{"formula": "AlTaCl8", "sg": "P2", "xc": "HSE03", "calculated E_gap [eV]": 3.6}